First-principles data

At the r2SCAN level, wurtzite-stannite CdCu2SiS4 (-1.5% uniaxial deformation along [010]) shows an elastic strain energy of 1.098 meV atom⁻¹ and a uniaxial stress (tension positive) of -1.222 GPa.